Calculated properties

r²SCAN predicts that Ag2ZnSiS2Te2 (C2, #5) (remark: without LO-TO splitting) has a highest Γ-point phonon frequency of 487 cm⁻¹.
r²SCAN gives K4H2SeSI2 (Pm) a ΔE_f of -1.25 eV/atom.
PBEsol gives Ta2O5 (Pmmn, #59) (+1.5% uniaxial strain along [010]) a calculated band gap E_g of 2.23 eV. Experiment gives unstrained Ta2O5 (phase not stated) a band gap of 4.0 eV (approximate).
r²SCAN predicts that ZnO (P63mc, #186) (+0.5% biaxial strain in the (11-20) plane) (remark: without LO-TO splitting) has a highest Γ-point phonon frequency of 561 cm⁻¹.
LDA gives LiRuF6 (R-3, #148) (remark: doubtful: it includes the strain energy of another functional's geometry) a ΔE_f of -2.27 eV/atom.
HSE12s predicts that HfNb (Fd-3m, #227) has a calculated band gap E_g of 0.00 eV. Experimentally, HfNb (phase not stated) has a band gap of 0 eV (a metal, no gap).
PBEsol gives orthorhombic ZnSiN2 (Pna21) (+3.6% shear strain between [001] and [100]) an E_strain of 3.933 meV atom⁻¹ and a shear stress σ_s of 3.412 GPa.
PBEsol gives CaMnF6 (R-3, #148) (remark: without LO-TO splitting) a highest Γ-point phonon frequency of 627 cm⁻¹.
HSE06 predicts that Ta4Cu3 (P6/mmm, #191) has a density of states N(E) averaged over approximately E_F ± 0.2 eV of 0.521 states/eV per atom.
r²SCAN predicts that SrAl4O7 (C2/c, #15) (-1% uniaxial strain along [010]) has a static dielectric constant of 7.1.
N12-SX gives HP1-SiS2 (P21/c) (+2.4% uniaxial strain along [010]) a calculated band gap E_g of 4.40 eV.
HSE06+BSE gives Zn2HfO4 (C2/m, #12) (+0.5% biaxial strain in the (010) plane) a refractive index at λ = 589 nm from the Bethe–Salpeter equation of 2.051.
BEEF-vdW predicts that BaCu2P4 (I4/mmm, #139) has a minimum optical phonon frequency ω_min at the Γ point (imaginary modes negative) of 67.87 cm⁻¹.
rVV10 gives ZrMoSe2Te2 (P2/m) (remark: without LO-TO splitting) a highest Γ-point phonon frequency of 246 cm⁻¹.
AM05 predicts that BaSrMgMoO6 (F-43m) (at 20 GPa) (remark: without LO-TO splitting) has a highest Γ-point phonon frequency of 906 cm⁻¹.
PBEsol gives TiN (P-62m, #189) a density of states N(E) averaged over approximately E_F ± 0.2 eV of 0.857 states/eV per atom, a free-carrier plasma energy averaged over all directions of 3.838 eV, a bare in-plane plasma frequency ω_p,ab of 2.986 eV, an intraband plasma energy for polarisation parallel to the c axis of 5.134 eV, a bulk resistivity × MFP, directional mean of 8.937 10⁻¹⁶ Ω m² and a resistivity–mean free path product in the basal plane of 14.61 10⁻¹⁶ Ω m². In experiments on TiN (Fm-3m), the plasma energy is 7 eV.
HSE06 gives Nb2Co (I4/mcm, #140) (remark: without LO-TO splitting) a highest Γ-point phonon frequency of 315 cm⁻¹.
PBEsol gives RaPbWO6 (P312, #149) a conduction-band effective mass of 0.43 mₑ.
rev-vdW-DF2 gives Tl2ZnF4 (I4/mmm, #139) a ΔE_f of -2.06 eV/atom.
PBEsol gives Nb4B2SnO (P-6m2, #187) a density of states N(E) averaged over approximately E_F ± 0.2 eV of 0.448 states/eV per atom, a shear modulus (VRH average) of 83.45 GPa, a Hill Young's modulus E_H of 218.2 GPa, a c11 of 306.3 GPa, a c12 of 105.7 GPa and a c13 of 142.6 GPa.
r²SCAN gives YCo2Ge2 (I4/mmm, #139) a volume per atom of 15.5 A^3/atom.
PBEsol gives AlNb2Ru3 (P4/mmm, #123) a calculated band gap E_g of 0.00 eV.
PBEsol gives V4CrNi (P4/mmm) a volume per atom of 12.2 A^3/atom.
LDA gives YZnGa (P63mc, #186) (at 4 GPa) a volume per atom of 18.0 A^3/atom.